DFT results

Within RPBE//r²SCAN+rVV10, the reaction Zr(Me2amd)2* + 2 F* → Zr vacancy + ZrF2(Me2amd)2(g) (Me2amd = N,N'-dimethylacetamidinate) at a top Zr atom (originally bonded to 6 F) on (-111) surface of β-ZrF4 (1.80 nm² slab cell) (remark: not checked against measurements) is found to have an energy cost of releasing the etch product from the surface into the gas phase of -0.73 eV. The reaction Al(NMe2)2* + F* → Al vacancy + AlF(NMe2)2(g) at a top Al atom (originally bonded to 5 F) on (11-20) face of alpha-AlF3 (1.39 nm² slab cell) was studied in r²SCAN+rVV10 (remark: not checked against measurements; a state may be metastable), where its energy cost of releasing the etch product from the surface into the gas phase equals 4.63 eV. The reaction Zr(PMe3)* + 4 F* → Zr vacancy + ZrF4(PMe3)(g) at a top Zr atom (originally bonded to 6 F) on amorphous ZrF4 (1.39 nm² cell) was studied in ωB97M-V//r²SCAN+rVV10 (remark: not checked against measurements; one site of one small amorphous model), where its energy cost of releasing the etch product from the surface into the gas phase equals 3.53 eV. Within rev-vdW-DF2//r²SCAN+rVV10, the reaction CoBr2* → CoBr2(g) at the added Co atom (originally bonded to 4 Cl) on CoCl2(10-14) with one added CoCl2 unit (1.49 nm² cell) (remark: not checked against measurements; its electronic state is in doubt) is found to have an energy cost of releasing the etch product from the surface into the gas phase of 1.44 eV.